HfI₄/Si(100)-p(2×2), clean surface with buckled dimers (not dissociated, surface concentration 0.85E14 cm-2) was studied in rev-vdW-DF2//r2SCAN+rVV10 (remark: the same calculation in r2SCAN+rVV10 missed its lab check), where its adsorption energy, negative when adsorption is favourable equals -2.05 eV.
Within RPBE-D3//r2SCAN+rVV10, SiMe3(NEt2) adsorbed on amorphous SiO2 with 4.1 F per nm² (coverage 0.69 per nm², intact) (remark: not checked against measurements; one small patch, and a learned potential made the glass; the surface is metastable, as it has a lower form) is found to have an adsorption energy, negative when adsorption is favourable of -0.63 eV.
Within HSE06-D3//r2SCAN+rVV10, AlCl3 adsorbed on hydroxylated monoclinic HfO2(001), with 7.6 bridging OH per nm² (coverage 0.95 per nm², intact) (remark: not checked against measurements; counts from the monomer, though the vapour can be largely dimers; at best metastable, as a reacted form is lower in r2SCAN+rVV10) is found to have an adsorption energy, negative when adsorption is favourable of -3.00 eV.
Within r2SCAN+rVV10, C2H2 adsorbed on amorphous Al2O3 with 7.2 OH per nm² (coverage 0.90 per nm², intact) (remark: not checked against measurements; one small patch, and a learned potential made the glass; the surface is metastable, as it has a lower form; at best metastable, as a reacted form is lower in r2SCAN+rVV10) is found to have an adsorption energy, negative when adsorption is favourable of -0.47 eV.